Relaxed structures from a DFT study of interstitial O near the interface of Si2N2O on Si(001)

They can include metastable forms and reference structures, such as a clean host or a free molecule. Learned potentials proposed many of the starting structures, and made any amorphous part.

A periodic cell (H8N50O26Si161), relaxed in HSE06:
245
Lattice="11.5491 0 0 0 11.5491 0 -0.0578 0.2343 28.0609" pbc="T T T"
O 7.335 7.47 0.09
N 11.305 0.224 0.152
O 1.378 4.893 0.289
N 3.506 3.292 0.436
Si 9.508 3.881 0.677
Si 6.531 11.489 0.678
Si 1.361 0.317 0.883
Si 5.873 7.622 0.855
Si 1.405 7.717 0.937
Si 9.689 0.08 0.973
Si 5.115 3.681 0.962
Si 10.521 7.776 1.028
Si 2.239 4.024 1.399
Si 1.903 9.793 2.034
Si 5.833 1.797 2.14
Si 9.682 5.828 2.084
Si 5.966 9.639 2.095
Si 9.536 2.048 2.239
Si 5.608 5.712 2.215
Si 9.77 9.659 2.249
Si 1.674 2.029 2.449
Si 2.051 6.034 2.546
Si 7.69 5.804 3.446
Si 3.909 9.772 3.385
Si 3.826 1.91 3.513
Si 7.65 1.986 3.606
Si 11.523 5.778 3.632
Si 7.798 9.61 3.566
Si 0.104 9.749 3.618
Si 11.355 2.035 3.761
Si 3.944 5.979 3.821
Si 3.852 0.045 4.912
Si 3.867 3.881 4.902
Si 7.696 3.937 4.908
Si 7.713 7.701 4.917
Si 0.003 7.774 4.933
Si 7.719 11.572 4.916
Si 11.519 0.069 5.026
Si 3.927 7.959 4.984
Si 11.498 3.942 5.067
Si 1.938 0.073 6.306
Si 5.785 0.061 6.272
Si 1.951 3.892 6.287
Si 5.776 3.932 6.273
Si 1.949 7.796 6.286
Si 5.825 7.83 6.343
Si 9.626 7.757 6.312
Si 9.591 11.589 6.35
Si 9.562 3.936 6.351
Si 5.788 2.007 7.628
Si 1.957 5.831 7.619
Si 5.757 5.848 7.649
Si 1.94 1.996 7.664
Si 9.597 1.993 7.676
Si 9.603 5.844 7.699
Si 1.915 9.704 7.671
Si 5.803 9.742 7.701
Si 9.592 9.677 7.705
Si -0.004 2.002 9.004
Si 3.866 2.023 9.002
Si 7.679 2.007 9.031
Si 0.028 5.803 8.988
Si 3.84 5.821 9.02
Si 7.668 5.837 9.04
Si -0.002 9.695 9.034
Si 3.849 9.72 9.03
Si 7.687 9.734 9.089
Si 0.018 7.723 10.328
Si 3.838 7.758 10.337
Si -0.004 0.098 10.374
Si 3.852 0.129 10.376
Si 7.681 0.129 10.433
Si 0.008 3.902 10.403
Si 3.831 3.907 10.421
Si 7.677 3.906 10.423
Si 7.659 7.767 10.371
Si 9.628 7.729 11.643
Si 9.633 0.112 11.744
Si 1.926 0.168 11.729
Si 5.731 7.729 11.713
Si 1.93 7.76 11.698
Si 5.74 0.134 11.783
Si 1.906 3.9 11.819
Si 5.746 3.884 11.796
Si 9.626 3.896 11.77
Si 1.914 9.744 12.955
Si 5.704 9.68 12.989
Si 9.636 9.656 12.952
Si 5.754 5.82 13.116
Si 1.93 5.873 13.117
Si 9.584 5.862 13.063
Si 9.668 1.987 13.188
Si 1.897 1.999 13.266
Si 5.728 2.015 13.261
Si 7.675 9.546 14.204
Si 3.78 9.698 14.338
Si 0.009 9.828 14.281
Si 11.5 5.995 14.391
Si 7.74 1.944 14.531
Si 3.859 5.803 14.508
Si 7.682 5.781 14.467
Si -0.024 2.042 14.697
Si 3.796 1.988 14.71
Si 7.659 11.37 15.592
Si 3.778 7.805 15.718
Si 7.599 7.755 15.728
Si -0.021 8.001 15.667
Si 0.001 4.192 15.849
Si 7.818 3.896 15.901
Si 3.8 11.44 15.906
Si 11.439 11.492 15.942
Si 3.809 4.006 16.081
Si 9.552 8.23 16.905
Si 5.846 10.687 16.893
Si 1.854 7.867 17.078
Si 5.653 8.175 17.057
Si 5.895 3.669 17.227
Si 9.363 11.12 17.164
Si 9.73 4.429 17.312
Si 1.799 4.646 17.32
Si 1.831 11.099 17.251
O 9.281 1.001 18.006
N 1.686 6.305 18.02
N 1.908 9.445 17.973
N 9.096 9.593 18.045
N 6.08 2.193 18.258
H 10.05 3.36 18.278
O 5.325 7.256 18.419
O 1.496 3.496 18.471
Si 9.761 6.59 18.454
N 1.937 0.652 18.596
N 6.303 4.686 18.625
Si 6.147 0.496 18.723
N 8.253 7.161 19.082
Si 1.727 2.199 19.403
Si 5.498 5.973 19.419
Si 8.838 1.452 19.485
Si 6.635 3.256 19.504
Si 8.292 8.855 19.467
N 11.014 7.046 19.632
N 4.853 11.212 19.602
Si 3.312 0.34 19.706
Si 1.108 6.558 19.668
Si 1.651 9.455 19.675
N 7.482 0.482 19.874
H 7.9 6.683 19.905
O 6.812 9.396 19.928
N 3.367 2.049 19.954
N 8.237 3.011 19.962
N 4.104 5.132 19.99
O 0.073 9.656 20.009
N 2.096 7.91 20.329
O 10.109 1.159 20.444
Si 4.111 3.413 20.648
N 2.516 10.625 20.602
Si 10.839 8.406 20.702
Si 5.509 10.018 20.75
O 5.701 3.115 20.84
N 1.335 5.307 20.759
O 6.255 6.475 20.828
N 0.796 2.476 20.911
N 9.222 8.795 20.928
Si 2.988 5.471 21.229
N 4.718 8.596 21.426
Si 7.478 0.34 21.59
Si 10.838 2.055 21.583
Si 8.429 3.256 21.675
Si 1.334 3.887 21.749
O 10.04 3.483 21.776
Si 3.065 8.136 21.793
N 3.046 3.875 21.859
N 6.012 11.143 21.997
H 7.695 4.433 22.117
Si 5.891 7.454 22.101
O -0.036 8.206 22.168
Si 2.411 10.78 22.275
N 8.699 10.978 22.325
N 8.029 1.768 22.486
N 3.042 6.585 22.498
Si 8.668 9.295 22.465
N 7.152 8.479 22.731
O 3.599 11.734 22.715
O 1.072 11.434 22.841
N 2.576 9.258 22.978
Si 5.112 0.331 23.229
N 10.741 1.413 23.206
Si 9.123 0.709 23.401
N 5.15 2.04 23.405
H 6.026 2.541 23.424
N 0.781 4.237 23.386
N 5.354 6.406 23.469
H 6.766 8.832 23.606
Si 11.068 8.073 23.719
Si 0.802 1.091 23.889
O 7.899 6.041 23.859
N 10.47 6.499 23.867
N 9.71 9.125 23.898
N 2.182 2.137 23.969
Si 3.748 5.988 23.979
Si 3.852 2.619 24.315
Si 11.261 5.096 24.313
N 3.47 4.33 24.42
Si 1.869 3.703 24.649
Si 6.489 5.971 24.619
Si 2.166 9.352 24.631
Si 9.174 5.943 24.797
N 0.844 8.214 24.821
N 5.352 11.363 24.832
H 1.743 10.686 24.942
N 8.48 11.551 24.886
N 9.838 4.349 24.968
H 5.109 10.431 25.141
O 6.494 4.477 25.246
Si 9.184 10.031 25.264
N 3.171 6.793 25.398
O 0.55 0.727 25.451
N 0.624 5.54 25.739
O 3.433 9.295 25.722
O 6.421 7.119 25.774
Si 1.479 6.992 25.853
N 4.106 2.11 25.992
Si 5.382 0.987 26.08
N 6.836 1.951 26.141
O 8.077 9.184 26.111
O 8.905 6.686 26.216
N 9.752 1.715 26.278
N 1.645 3.287 26.339
O 10.394 10.493 26.255
Si 8.221 0.959 26.355
Si 9.708 3.404 26.385
Si 10.951 0.476 26.527
Si 6.843 3.617 26.602
Si 7.69 7.702 26.597
Si 3.514 7.949 26.647
Si 0.674 4.451 27.071
Si 2.922 2.46 27.176
N 8.352 3.88 27.337
N 1.948 7.701 27.371
O 5.423 11.682 27.476
N 10.764 3.899 27.622
O 5.776 4.22 27.615
O 4.679 8.001 27.735
H 10.073 8.132 27.669
O 2.366 1.036 27.782
N 8.125 0.283 27.998

A periodic cell (H8N50O26Si161, charge -1, net moment 1 μB), relaxed in HSE06:
245
Lattice="11.5491 0 0 0 11.5491 0 -0.0578 0.2343 28.0609" pbc="T T T"
O 7.359 7.477 0.119
N 11.317 0.257 0.165
O 3.359 9.664 0.344
N 3.514 3.377 0.372
Si 9.51 3.919 0.711
Si 6.548 11.519 0.674
Si 1.368 0.378 0.886
Si 5.904 7.6 0.898
Si 9.705 0.128 0.969
Si 5.106 3.712 0.961
Si 1.24 7.723 0.953
Si 10.397 7.796 1.046
Si 2.077 4.041 1.141
Si 2.261 9.798 1.601
Si 5.807 1.816 2.138
Si 9.594 5.849 2.121
Si 5.957 9.654 2.096
Si 5.603 5.705 2.243
Si 9.526 2.076 2.258
Si 9.743 9.704 2.256
Si 1.666 2.109 2.419
Si 1.897 5.973 2.397
Si 3.884 9.763 3.402
Si 3.794 1.921 3.499
Si 7.639 5.796 3.501
Si 7.626 1.998 3.608
Si 11.454 5.762 3.626
Si 7.77 9.635 3.581
Si 3.815 5.937 3.709
Si 11.53 9.746 3.721
Si 11.355 2.058 3.753
Si 3.811 0.05 4.899
Si 7.691 0.04 4.925
Si 3.822 3.885 4.88
Si 7.67 3.927 4.938
Si 7.68 7.714 4.925
Si 3.854 7.904 4.931
Si 11.502 0.105 5.046
Si 11.518 7.743 4.954
Si 11.463 3.945 5.082
Si 1.921 0.078 6.318
Si 5.744 0.068 6.265
Si 1.923 3.896 6.288
Si 5.729 3.937 6.266
Si 9.584 7.748 6.329
Si 1.918 7.788 6.291
Si 5.761 7.808 6.31
Si 9.558 0.058 6.362
Si 9.534 3.932 6.374
Si 5.749 2.011 7.623
Si 1.932 5.829 7.627
Si 5.728 5.846 7.647
Si 1.915 2.002 7.671
Si 9.571 1.998 7.7
Si 9.575 5.839 7.718
Si 1.891 9.701 7.67
Si 5.756 9.73 7.671
Si 9.573 9.681 7.701
Si 3.84 2.025 9.009
Si 7.64 2.01 9.033
Si 11.525 2.002 9.015
Si 0.006 5.802 8.997
Si 3.818 5.822 9.025
Si 7.635 5.835 9.046
Si 3.824 9.719 9.029
Si 11.525 9.694 9.035
Si 7.649 9.726 9.064
Si 0.003 7.724 10.332
Si 3.822 7.76 10.34
Si -0.019 0.095 10.376
Si 3.832 0.128 10.377
Si 7.651 0.12 10.419
Si -0.009 3.902 10.411
Si 3.813 3.908 10.427
Si 7.65 3.905 10.428
Si 7.637 7.769 10.369
Si 9.609 7.73 11.64
Si 9.609 0.106 11.729
Si 1.911 0.166 11.733
Si 5.715 7.733 11.718
Si 1.916 7.761 11.702
Si 5.721 0.13 11.784
Si 1.892 3.9 11.825
Si 5.726 3.885 11.804
Si 9.605 3.895 11.768
Si 9.622 9.657 12.948
Si 1.906 9.744 12.959
Si 5.692 9.681 13
Si 5.741 5.823 13.12
Si 1.922 5.873 13.121
Si 9.572 5.862 13.059
Si 9.654 1.98 13.174
Si 1.889 1.998 13.269
Si 5.716 2.012 13.262
Si 7.67 9.548 14.21
Si 3.769 9.702 14.348
Si -0.004 9.829 14.276
Si 11.491 5.99 14.388
Si 7.734 1.938 14.523
Si 3.85 5.803 14.516
Si 7.675 5.785 14.465
Si 3.789 1.987 14.716
Si 11.508 2.041 14.686
Si 7.66 11.371 15.6
Si 3.772 7.807 15.723
Si 7.605 7.755 15.732
Si -0.026 7.998 15.657
Si -0.007 4.186 15.845
Si 7.824 3.892 15.884
Si 3.797 11.443 15.918
Si 11.437 11.499 15.932
Si 3.811 4.004 16.09
Si 9.562 8.224 16.913
Si 5.849 10.687 16.902
Si 1.841 7.864 17.074
Si 5.656 8.166 17.053
Si 5.915 3.656 17.218
Si 9.375 11.123 17.166
Si 9.725 4.434 17.309
Si 1.791 4.623 17.322
Si 1.819 11.108 17.257
O 9.311 0.994 18.019
N 1.65 6.289 17.992
N 1.88 9.452 17.953
N 9.12 9.595 18.037
N 6.106 2.189 18.245
H 10.048 3.35 18.254
O 5.33 7.218 18.388
O 1.5 3.458 18.459
Si 9.762 6.592 18.477
N 1.912 0.628 18.621
N 6.381 4.677 18.591
Si 6.159 0.498 18.731
N 8.253 7.178 19.081
Si 1.731 2.184 19.429
Si 5.514 5.925 19.377
Si 8.871 1.449 19.503
Si 6.683 3.25 19.489
Si 8.322 8.87 19.474
N 4.861 11.209 19.591
Si 3.303 0.297 19.727
Si 1.093 6.549 19.652
N 11.001 7.037 19.662
Si 1.632 9.462 19.664
N 4.115 5.023 19.842
N 7.497 0.5 19.88
N 3.377 2.002 19.947
H 7.876 6.704 19.896
O 6.851 9.437 19.895
N 8.281 3.016 19.96
O 0.059 9.646 20.012
N 2.089 7.9 20.239
O 10.142 1.157 20.459
Si 4.14 3.354 20.618
N 2.517 10.59 20.621
N 1.351 5.277 20.709
Si 10.848 8.403 20.749
Si 5.543 10.03 20.733
O 5.736 3.095 20.814
O 6.234 6.42 20.798
N 0.821 2.486 20.942
N 9.23 8.805 20.94
Si 3.029 5.407 21.083
N 4.774 8.592 21.319
Si 7.492 0.355 21.601
Si 10.87 2.05 21.611
Si 3.131 8.102 21.639
Si 8.464 3.266 21.679
O 10.072 3.479 21.792
Si 1.355 3.911 21.786
N 3.078 3.859 21.814
N 6.023 11.16 21.987
H 7.725 4.446 22.106
Si 5.89 7.431 22.068
O -0.042 8.234 22.218
N 3.225 6.544 22.256
Si 2.423 10.68 22.333
N 8.704 10.987 22.336
N 8.057 1.781 22.488
Si 8.665 9.301 22.48
N 7.157 8.463 22.702
O 3.607 11.666 22.732
O 1.087 11.393 22.841
N 2.626 9.115 22.881
Si 5.111 0.328 23.23
N 10.78 1.401 23.227
H 6.025 2.541 23.348
Si 9.153 0.716 23.408
N 5.144 2.048 23.367
N 0.816 4.328 23.425
N 5.381 6.425 23.455
H 6.791 8.731 23.615
Si 11.096 8.155 23.805
Si 0.856 1.043 23.905
O 7.937 6.047 23.892
Si 3.709 6.061 23.859
N 9.679 9.151 23.923
N 2.198 2.163 23.958
N 10.533 6.558 23.963
Si 3.877 2.67 24.295
N 3.482 4.393 24.418
Si 11.359 5.189 24.45
Si 6.5 6.008 24.625
Si 2.431 9.013 24.594
Si 1.89 3.731 24.654
H 2.133 10.47 24.702
Si 9.215 5.975 24.834
N 5.396 11.389 24.832
N 2.913 7.119 24.884
N 8.517 11.599 24.905
N 9.923 4.403 25.035
N 0.766 8.378 24.957
H 5.097 10.478 25.168
O 6.511 4.517 25.271
Si 9.176 10.058 25.292
O 0.612 0.631 25.458
O 6.439 7.155 25.772
N 0.717 5.609 25.908
Si 1.53 7.106 25.861
O 3.585 9.292 25.851
N 4.143 2.149 25.967
Si 5.428 1.032 26.058
N 6.885 1.996 26.126
O 8.064 9.222 26.144
N 9.825 1.763 26.303
N 1.637 3.293 26.323
O 8.911 6.716 26.251
O 10.36 10.519 26.316
Si 8.276 1.021 26.359
Si 9.799 3.46 26.44
Si 10.99 0.477 26.529
Si 6.891 3.653 26.606
Si 7.687 7.728 26.613
Si 2.946 2.497 27.135
Si 0.812 4.477 27.25
Si 3.411 8.69 27.323
N 8.401 3.895 27.358
N 1.948 7.739 27.443
O 5.466 11.744 27.464
N 10.812 4.005 27.71
O 5.843 4.223 27.656
H 9.956 8.177 27.695
O 2.381 1.111 27.798
O 4.692 7.828 27.823
N 8.148 0.339 28.008

A periodic cell (H8N50O26Si161, charge -2), relaxed in HSE06:
245
Lattice="11.5491 0 0 0 11.5491 0 -0.0578 0.2343 28.0609" pbc="T T T"
O 7.354 7.469 0.117
N 11.321 0.252 0.17
N 3.513 3.374 0.379
O 3.319 9.649 0.393
Si 9.513 3.921 0.723
Si 6.555 11.508 0.685
Si 1.384 0.336 0.894
Si 5.9 7.613 0.9
Si 1.232 7.718 0.948
Si 9.715 0.103 0.99
Si 5.106 3.711 0.969
Si 10.392 7.816 1.062
Si 2.074 4.028 1.159
Si 2.18 9.773 1.679
Si 5.807 1.813 2.144
Si 9.596 5.859 2.125
Si 5.975 9.654 2.116
Si 5.596 5.712 2.244
Si 9.535 2.069 2.259
Si 9.812 9.718 2.33
Si 1.658 2.086 2.42
Si 1.881 5.971 2.398
Si 3.885 9.761 3.379
Si 3.788 1.915 3.501
Si 7.636 5.801 3.501
Si 7.63 1.994 3.609
Si 11.447 5.79 3.645
Si 7.804 9.636 3.573
Si 0.25 9.774 3.559
Si 3.803 5.942 3.706
Si 11.356 2.04 3.769
Si 3.815 3.887 4.876
Si 7.667 3.928 4.935
Si 7.679 7.722 4.926
Si 11.509 7.828 4.902
Si 3.846 7.914 4.925
Si 3.799 11.587 4.894
Si 7.691 11.584 4.928
Si 11.488 0.043 5.005
Si 11.457 3.948 5.073
Si 1.895 0.082 6.299
Si 5.736 0.068 6.256
Si 9.572 0.058 6.347
Si 1.915 3.9 6.284
Si 5.724 3.938 6.261
Si 1.895 7.793 6.268
Si 5.754 7.808 6.301
Si 9.602 7.755 6.306
Si 9.533 3.933 6.371
Si 5.744 2.01 7.618
Si 1.926 5.839 7.614
Si 5.725 5.848 7.641
Si 1.909 2 7.661
Si 9.567 1.993 7.69
Si 9.574 5.85 7.703
Si 1.886 9.705 7.654
Si 5.75 9.73 7.665
Si 9.565 9.682 7.69
Si 3.834 2.027 9.002
Si 7.639 2.011 9.025
Si 11.521 2.005 9.008
Si 0.002 5.805 8.988
Si 3.811 5.825 9.016
Si 7.636 5.837 9.036
Si 3.816 9.721 9.019
Si 11.521 9.695 9.022
Si 7.646 9.726 9.056
Si -0.001 7.728 10.324
Si 3.817 7.762 10.332
Si 3.828 0.129 10.37
Si 7.646 0.12 10.412
Si 11.526 0.095 10.367
Si -0.013 3.904 10.404
Si 3.809 3.911 10.419
Si 7.647 3.907 10.42
Si 7.633 7.77 10.362
Si 9.606 7.732 11.634
Si 9.606 0.106 11.722
Si 1.906 0.167 11.727
Si 5.71 7.734 11.712
Si 1.912 7.762 11.696
Si 5.717 0.13 11.778
Si 1.888 3.902 11.818
Si 5.723 3.888 11.798
Si 9.602 3.896 11.762
Si 9.619 9.658 12.944
Si 1.903 9.745 12.955
Si 5.689 9.682 12.996
Si 5.737 5.824 13.115
Si 1.919 5.875 13.117
Si 9.57 5.863 13.055
Si 9.651 1.98 13.169
Si 1.885 1.999 13.264
Si 5.712 2.013 13.256
Si 7.667 9.55 14.208
Si 3.766 9.703 14.346
Si -0.006 9.83 14.274
Si 11.488 5.991 14.386
Si 7.731 1.938 14.518
Si 3.847 5.804 14.513
Si 7.672 5.786 14.46
Si 3.786 1.988 14.712
Si 11.505 2.042 14.682
Si 7.657 11.372 15.6
Si 3.77 7.808 15.722
Si 7.604 7.756 15.729
Si -0.028 7.999 15.656
Si -0.007 4.187 15.842
Si 7.822 3.893 15.88
Si 3.794 11.444 15.917
Si 11.436 11.499 15.931
Si 3.81 4.004 16.088
Si 9.56 8.225 16.913
Si 5.846 10.687 16.904
Si 1.839 7.865 17.074
Si 5.655 8.167 17.051
Si 5.915 3.655 17.217
Si 9.373 11.124 17.165
Si 9.723 4.436 17.305
Si 1.791 4.622 17.321
Si 1.818 11.109 17.259
O 9.309 0.994 18.022
N 1.649 6.289 17.993
N 1.88 9.453 17.955
N 9.119 9.597 18.038
N 6.106 2.188 18.246
H 10.043 3.353 18.253
O 5.331 7.218 18.387
O 1.5 3.457 18.458
Si 9.763 6.593 18.477
N 1.911 0.627 18.624
N 6.383 4.676 18.59
Si 6.159 0.497 18.734
N 8.255 7.18 19.083
Si 1.731 2.184 19.432
Si 5.514 5.924 19.376
Si 8.871 1.447 19.506
Si 6.684 3.249 19.488
Si 8.324 8.872 19.477
N 4.861 11.209 19.596
Si 3.302 0.296 19.732
Si 1.094 6.548 19.654
N 11.002 7.036 19.664
Si 1.633 9.462 19.666
N 4.116 5.021 19.84
N 7.496 0.5 19.884
N 3.378 2.001 19.948
H 7.876 6.705 19.896
O 6.852 9.438 19.899
N 8.282 3.015 19.961
O 0.06 9.643 20.013
N 2.091 7.899 20.24
O 10.143 1.157 20.46
Si 4.142 3.352 20.62
N 2.516 10.589 20.625
N 1.352 5.276 20.709
Si 5.545 10.031 20.741
O 5.737 3.095 20.813
O 6.235 6.421 20.796
Si 10.85 8.402 20.753
N 0.821 2.486 20.942
N 9.232 8.807 20.942
Si 3.03 5.406 21.082
N 4.777 8.591 21.322
Si 7.492 0.355 21.607
Si 10.871 2.048 21.615
Si 3.133 8.102 21.642
Si 8.464 3.264 21.682
O 10.071 3.479 21.79
Si 1.358 3.908 21.792
N 3.08 3.859 21.813
N 6.023 11.161 21.992
H 7.725 4.446 22.104
Si 5.893 7.428 22.071
O -0.042 8.231 22.22
N 3.232 6.542 22.253
Si 2.422 10.68 22.341
N 8.706 10.988 22.338
N 8.058 1.781 22.491
Si 8.669 9.301 22.485
N 7.162 8.459 22.704
O 3.608 11.668 22.727
O 1.087 11.402 22.838
N 2.627 9.113 22.884
Si 5.109 0.33 23.237
N 10.779 1.402 23.229
Si 9.153 0.716 23.417
N 5.139 2.05 23.369
H 6.023 2.538 23.375
N 0.817 4.326 23.423
N 5.387 6.418 23.452
H 6.808 8.706 23.628
Si 11.099 8.151 23.811
Si 0.857 1.045 23.913
O 7.941 6.038 23.89
Si 3.714 6.06 23.861
N 9.683 9.151 23.924
N 2.196 2.168 23.962
N 10.534 6.556 23.964
Si 3.873 2.668 24.308
N 3.482 4.394 24.42
Si 11.36 5.185 24.451
Si 6.504 6.002 24.627
Si 2.432 9.013 24.603
Si 1.888 3.739 24.669
H 2.131 10.473 24.687
Si 9.217 5.97 24.837
N 5.391 11.389 24.838
N 2.922 7.124 24.877
N 8.514 11.598 24.909
N 9.926 4.4 25.036
N 0.771 8.37 24.958
H 5.09 10.48 25.174
O 6.513 4.512 25.274
Si 9.178 10.059 25.297
O 0.611 0.629 25.46
O 6.444 7.155 25.765
N 0.739 5.591 25.893
Si 1.544 7.098 25.865
O 3.557 9.303 25.872
N 4.144 2.147 25.975
Si 5.43 1.029 26.071
N 6.886 1.992 26.129
O 8.063 9.218 26.138
O 8.911 6.714 26.25
N 9.828 1.763 26.3
N 1.639 3.286 26.331
O 10.364 10.519 26.311
Si 8.28 1.019 26.374
Si 9.8 3.459 26.447
Si 10.994 0.477 26.543
Si 6.893 3.649 26.615
Si 7.688 7.725 26.618
Si 2.945 2.489 27.15
Si 0.818 4.473 27.26
N 8.402 3.894 27.361
N 1.953 7.714 27.442
Si 3.393 8.708 27.358
O 5.473 11.736 27.47
N 10.811 4.014 27.709
O 5.839 4.217 27.657
H 9.929 8.195 27.715
O 2.383 1.102 27.799
O 4.698 7.85 27.816
N 8.154 0.333 28.014

A periodic cell (H8N50O26Si161, charge +1, net moment 1 μB), relaxed in HSE06:
245
Lattice="11.5491 0 0 0 11.5491 0 -0.0578 0.2343 28.0609" pbc="T T T"
O 7.336 7.471 0.091
N 11.306 0.225 0.155
O 1.376 4.893 0.293
N 3.506 3.292 0.441
Si 9.508 3.883 0.673
Si 6.536 11.488 0.674
Si 1.36 0.32 0.882
Si 5.875 7.621 0.853
Si 1.405 7.72 0.933
Si 9.691 0.082 0.97
Si 5.115 3.677 0.963
Si 10.52 7.779 1.028
Si 2.24 4.026 1.398
Si 1.904 9.794 2.04
Si 5.833 1.794 2.146
Si 9.682 5.83 2.087
Si 5.966 9.638 2.098
Si 9.537 2.051 2.242
Si 5.612 5.711 2.217
Si 9.771 9.661 2.253
Si 1.679 2.031 2.457
Si 2.049 6.039 2.546
Si 7.692 5.803 3.447
Si 3.911 9.773 3.385
Si 3.829 1.905 3.518
Si 7.652 1.984 3.608
Si 11.523 5.78 3.633
Si 7.798 9.611 3.566
Si 0.105 9.751 3.621
Si 11.357 2.034 3.763
Si 3.945 5.974 3.818
Si 3.856 0.042 4.919
Si 3.868 3.879 4.909
Si 7.695 3.937 4.912
Si 7.715 7.7 4.918
Si 0.004 7.775 4.938
Si 7.721 11.57 4.921
Si 11.522 0.07 5.032
Si 3.924 7.957 4.984
Si 11.501 3.945 5.073
Si 1.941 0.072 6.31
Si 5.788 0.06 6.277
Si 1.953 3.891 6.292
Si 5.779 3.93 6.278
Si 1.95 7.795 6.287
Si 5.826 7.827 6.34
Si 9.626 7.758 6.313
Si 9.563 3.933 6.353
Si 9.592 11.589 6.353
Si 5.787 2.005 7.633
Si 1.956 5.833 7.623
Si 1.941 1.993 7.67
Si 9.598 1.992 7.68
Si 5.757 5.849 7.651
Si 9.604 5.845 7.7
Si 1.917 9.702 7.674
Si 5.803 9.739 7.701
Si 9.595 9.677 7.707
Si -0.003 2.001 9.006
Si 3.869 2.022 9.006
Si 7.68 2.007 9.034
Si 0.027 5.801 8.989
Si 3.842 5.819 9.021
Si 7.669 5.834 9.04
Si -0.001 9.694 9.034
Si 3.852 9.719 9.03
Si 7.689 9.731 9.087
Si 0.018 7.723 10.326
Si 3.839 7.758 10.336
Si -0.003 0.096 10.373
Si 3.852 0.125 10.376
Si 7.681 0.125 10.431
Si 0.007 3.901 10.402
Si 3.829 3.906 10.422
Si 7.676 3.906 10.424
Si 7.661 7.767 10.37
Si 9.63 7.725 11.643
Si 9.634 0.11 11.742
Si 1.927 0.168 11.727
Si 5.734 7.725 11.713
Si 1.929 7.758 11.695
Si 5.741 0.133 11.783
Si 1.905 3.9 11.817
Si 5.745 3.883 11.796
Si 9.627 3.894 11.769
Si 1.913 9.743 12.948
Si 9.635 9.654 12.948
Si 5.704 9.678 12.988
Si 5.754 5.818 13.114
Si 1.929 5.872 13.113
Si 9.582 5.859 13.061
Si 9.666 1.987 13.184
Si 1.896 1.999 13.262
Si 5.726 2.013 13.258
Si 7.679 9.54 14.207
Si 3.777 9.697 14.336
Si 0.011 9.829 14.28
Si 11.501 5.994 14.389
Si 7.739 1.943 14.53
Si 3.856 5.803 14.507
Si 7.682 5.777 14.468
Si -0.024 2.043 14.695
Si 3.793 1.988 14.709
Si 7.653 11.369 15.587
Si 7.596 7.749 15.729
Si 3.776 7.804 15.714
Si -0.026 8 15.662
Si -0.004 4.192 15.846
Si 7.815 3.893 15.901
Si 3.798 11.44 15.901
Si 11.435 11.496 15.935
Si 3.807 4.006 16.078
Si 9.551 8.229 16.905
Si 5.843 10.685 16.894
Si 1.851 7.866 17.08
Si 5.648 8.172 17.058
Si 5.892 3.665 17.23
Si 9.36 11.118 17.166
Si 9.728 4.428 17.313
Si 1.796 4.647 17.322
Si 1.826 11.098 17.254
O 9.277 0.999 18.002
N 1.683 6.307 18.017
N 1.902 9.444 17.969
N 9.093 9.591 18.039
N 6.079 2.19 18.254
H 10.055 3.357 18.274
O 5.322 7.253 18.415
O 1.495 3.494 18.466
Si 9.761 6.589 18.458
N 1.934 0.652 18.593
N 6.302 4.684 18.622
Si 6.146 0.495 18.726
N 8.251 7.161 19.077
Si 1.725 2.199 19.403
Si 5.497 5.971 19.419
Si 8.838 1.451 19.485
Si 6.636 3.254 19.504
Si 8.289 8.853 19.469
N 11.013 7.045 19.631
N 4.851 11.21 19.598
Si 3.311 0.339 19.706
Si 1.108 6.558 19.672
Si 1.648 9.455 19.676
N 7.482 0.48 19.872
N 3.366 2.048 19.948
H 7.894 6.682 19.897
O 6.808 9.396 19.919
N 8.238 3.011 19.958
N 4.103 5.13 19.987
O 0.069 9.654 20.003
N 2.095 7.91 20.327
O 10.111 1.158 20.44
Si 4.111 3.41 20.647
N 2.512 10.626 20.6
Si 10.838 8.406 20.702
Si 5.508 10.016 20.75
O 5.7 3.111 20.837
N 1.336 5.304 20.757
O 6.256 6.474 20.825
N 0.796 2.475 20.909
N 9.22 8.793 20.927
Si 2.989 5.469 21.23
N 4.717 8.593 21.423
Si 7.478 0.339 21.589
Si 10.838 2.054 21.581
Si 8.43 3.257 21.673
Si 1.334 3.886 21.749
O 10.041 3.483 21.772
Si 3.066 8.135 21.793
N 3.047 3.872 21.858
N 6.011 11.143 21.994
H 7.693 4.433 22.113
Si 5.891 7.452 22.101
O -0.036 8.207 22.167
Si 2.411 10.78 22.276
N 8.699 10.977 22.324
N 8.031 1.767 22.482
N 3.042 6.584 22.498
Si 8.668 9.294 22.466
N 7.149 8.483 22.727
O 3.599 11.734 22.711
O 1.071 11.432 22.842
N 2.578 9.258 22.977
Si 5.112 0.33 23.228
N 10.741 1.413 23.205
Si 9.125 0.709 23.398
N 5.152 2.038 23.407
H 6.025 2.543 23.42
N 0.781 4.236 23.386
N 5.354 6.404 23.468
H 6.752 8.854 23.59
Si 11.069 8.074 23.719
Si 0.802 1.09 23.888
O 7.899 6.043 23.859
N 10.472 6.5 23.867
N 9.711 9.125 23.899
N 2.183 2.136 23.97
Si 3.748 5.986 23.979
Si 3.853 2.618 24.315
Si 11.262 5.096 24.313
N 3.471 4.329 24.42
Si 1.869 3.703 24.647
Si 6.489 5.972 24.619
Si 2.169 9.354 24.631
Si 9.175 5.944 24.797
N 0.846 8.216 24.82
N 5.355 11.362 24.832
H 1.75 10.689 24.945
N 8.484 11.551 24.886
N 9.838 4.35 24.969
H 5.116 10.429 25.14
O 6.495 4.479 25.25
Si 9.186 10.03 25.265
N 3.171 6.79 25.401
O 0.551 0.727 25.452
N 0.625 5.541 25.739
O 3.436 9.293 25.722
O 6.418 7.119 25.776
Si 1.479 6.994 25.85
N 4.108 2.11 25.993
Si 5.384 0.987 26.078
N 6.839 1.951 26.143
O 8.078 9.186 26.114
O 8.905 6.686 26.218
N 9.754 1.715 26.284
N 1.647 3.289 26.34
O 10.393 10.493 26.262
Si 8.223 0.959 26.352
Si 9.71 3.405 26.385
Si 10.951 0.475 26.526
Si 6.845 3.617 26.601
Si 7.689 7.703 26.595
Si 3.516 7.947 26.646
Si 0.676 4.453 27.07
Si 2.923 2.461 27.173
N 8.353 3.88 27.339
N 1.947 7.702 27.372
O 5.424 11.686 27.479
N 10.767 3.899 27.624
O 5.779 4.214 27.62
O 4.675 7.997 27.741
H 10.068 8.133 27.67
O 2.368 1.039 27.788
N 8.127 0.283 28.002
